At the r²SCAN level, YLuSi₂O₇ (C2, No. 5) (uniaxially strained by +0.8% along [001]) shows a largest Y–ligand distance in the first coordination shell of 2.344 Å and an average transverse strain of -0.271 %.
At the SCAN level, CeRu₂Si₂ (I4/mmm, No. 139) shows a net magnetization of 0.19 Bohr magnetons per atom.